DFT results

With HSE06 on r2SCAN geometries, we obtain for an O atom (bonded to 1 In, 1 Ga and 1 Zn; 3.68 Å from the defect) at interstitial H (charge +1; as a hydroxyl; nearest metals Ga at 2.4 Å, In at 2.6 Å, Ga at 2.7 Å, Zn at 2.9 Å and Ga at 3.2 Å) in amorphous 1:3:2 indium-gallium-zinc oxide (remark: such values missed their lab check; a learned potential made the glass) a ¹⁷O quadrupolar coupling constant C_Q of 6.02 MHz.

Calculations on the band of the rock of CH3 bonded to In (the higher in wavenumber of 2 such; 2 modes per cell) at the reacting site after the step O-H* + InMe3 → O-InMe2* + CH4 on hydroxylated monoclinic HfO2(-111), with 2.3 terminal OH and 2.3 bridging OH per nm² (1.3 nm² cell) with r2SCAN+rVV10 (remark: not checked against measurements; noisy force constants; the product may have lower forms) yield an IR intensity per cell with the field normal to the surface of 36 km/mol.

Calculations on the etch reaction AlF3(s) + 2 CF3COOH(g) → AlF(CF3COO)2(g) + 2 HF(g) of AlF3 in its bulk form in R-3c with RPBE//r2SCAN+rVV10 (remark: only r2SCAN+rVV10 has a lab check's verdict) yield an overall ΔE per removed atom of 2.04 eV.

Calculations on the 21 Ga atoms in amorphous 1:3:6 indium-gallium-zinc oxide (pristine structure from quench run 7) with HSE06 on r2SCAN geometries (remark: such values missed their lab check; a learned potential made the glass) yield a mean absolute ⁷¹Ga quadrupolar coupling constant C_Q over all sites of 14.8 MHz and a ⟨abs(C_Q)⟩ of ⁷¹Ga over the 20 sites with 4 Ga–O bonds each of 15.2 MHz.

Calculations on the reaction Cu(cyclo[CCHCHCHCH])(P(CH3)3)* → Cu(P(CH3)3)* + cyclo[CCHCHCHCH]* on Al-terminated θ-CuAl2(001) with harmonic transition-state theory on rev-vdW-DF2 (remark: this method missed its lab check on barriers; no saddle, as the path falls straight to the products) yield a log10 k_fwd (s⁻¹) at 200 °C of 11.8, a log10 k_fwd (s⁻¹) at 300 °C of 11.8, a log10 k_fwd (s⁻¹) at 400 °C of 11.9 and a 300 °C reverse rate constant per site at unit coverages, log10(k/s⁻¹) of 5.8.

Calculations on an O atom (neighbours Ga at 1.85 Å (which has 5 O), Ga at 1.87 Å (5 O), Ga at 1.99 Å (5 O)) in amorphous In-Ga-Zn oxide (In:Ga:Zn = 1:4:1) (defect-free, quenched sample 5, 1 eV broadening, energy scale calibrated to ZnO's measured peak) with LAK with a full core hole on r2SCAN geometries (remark: not checked against measurements; a learned potential made the glass) yield a peak absorption cross section at the oxygen K edge (1st peak out of 3) of 0.98 Mb, an O K-edge XAS peak cross-section (peak 2 of 3) of 1.03 Mb and an O K-edge absorption cross section at the 3rd of 3 peaks of 0.82 Mb.

With ωB97M-V//r2SCAN+rVV10, we obtain for the reaction PH3(g) + Cl* → PH2* + HCl(g) (exchange with a surface group; the two bonds swap partners) at a surface Ge atom on Cl-covered Ge(110) (1.36 nm² cell) (remark: not checked against measurements; includes the strain of a crowded layer) a ΔE_ads before reaction (negative if bound) of -0.21 eV, a reaction energy after desorption of the gaseous product, relative to the separated reactants of 0.02 eV, an energy of the adsorbed products relative to the separated reactants, before desorption of -0.19 eV and a desorption energy of the gaseous product of 0.21 eV.

Calculations on a Zn atom (neighbours O at 1.97, 1.98 and 2.00 Å; nearest metal Zn at 2.81 Å; 1.9 Å from the defect) at an O vacancy with one H 2.0 Å away (charge 0; as H on metal; the missing O was bonded to 4 Zn; the metals nearest to the vacant site are Zn at 1.9 Å, Zn at 1.9 Å, Zn at 2.3 Å, Zn at 2.4 Å and Zn at 3.4 Å) in amorphous In-Zn oxide (In:Zn = 1:5) with HSE06 on r2SCAN geometries (remark: not checked against measurements; a learned potential made the glass; it may ionize in a larger cell; the isotropic part lacks core polarization; this form is never the stable one in HSE06) yield a contact hyperfine coupling to the Zn-67 nucleus of 220 MHz, a smallest-magnitude principal value of the ⁶⁷Zn hyperfine tensor of 212 MHz, a ⁶⁷Zn hyperfine principal value (intermediate in magnitude) of 213 MHz and a largest-magnitude principal value of the ⁶⁷Zn hyperfine tensor of 236 MHz.

Calculations on an unsupported 4.12-nm-thick nanosheet with (001) faces, made of AsNb in I41md (28 atomic planes, asymmetric termination (top: Nb), 300 K, I ∥ in-plane <100> axis of higher conductance, from atomic-sphere weights) with r²SCAN (remark: magnetic here, unlike the bulk, perhaps spuriously; very sensitive to the Fermi level) yield a fraction of the ballistic conductance carried by layer 19 from the top (Nb) of 3.5 %, a fraction of the ballistic conductance carried by layer 20 from the top (As) of 0.5 %, a fraction of the ballistic conductance carried by layer 21 from the top (Nb) of 4.1 %, a fraction of the ballistic conductance carried by layer 22 from the top (As) of 1.1 %, a fraction of the ballistic conductance carried by layer 23 from the top (Nb) of 7.1 % and a fraction of the ballistic conductance carried by layer 24 from the top (As) of 1.0 %.

Calculations on O transfer from RhO(cod)* to the Rh(100) surface, forming Rh(cod)* (cod: 1,5-cyclooctadiene) with harmonic transition-state theory on optB88-vdW//rev-vdW-DF2 (remark: the same calculation in rev-vdW-DF2 missed its lab check on barriers; the saddle has no imaginary mode on a rigid slab) yield a log10 k_fwd (s⁻¹) at 200 °C of 11.5, a log10 k_fwd (s⁻¹) at 300 °C of 11.8, a log10 k_fwd (s⁻¹) at 400 °C of 11.9 and a 300 °C reverse rate constant per site at unit coverages, log10(k/s⁻¹) of 10.3.

With LAK on r2SCAN geometries, we obtain for an O atom (bonded to 2 Ga and 1 Zn; 2.85 Å from the defect) at an O vacancy (charge +2; the missing O was bonded to 3 Ga; nearest metals Ga at 2.2 Å, Ga at 2.5 Å, Ga at 2.6 Å, Ga at 3.1 Å and Zn at 3.1 Å) in amorphous GaZnO_x (Ga/Zn = 5/1) (remark: such values missed their lab check; a learned potential made the glass) a ¹⁷O quadrupolar coupling constant C_Q of 4.83 MHz.

With HSE06, we obtain for the (C_B–H_i) defect complex in h-BN (at the measured lattice, charge +1, spin 1/2, about C3v symmetry, nucleus: H with 1 C at 1.20 Å, part of the defect and with the most spin) (remark: this charge is never the stable one) an isotropic ¹H HFCC a_iso of 474 MHz, a ¹H anisotropic hyperfine constant b (A∥ = a + 2b) of 16.4 MHz, a Voronoi spin population of the atom of 0.174 electrons, an atomic s spin population ρs (PAW sphere) of 0.121 electrons and a local p-channel spin population (PAW-sphere projection) of 0.007 electrons.